DFT results

InAlPAs (space group R3m), (11-20) surface, 8.2 Å film by PBE => electron affinity (EA) 3.9 eV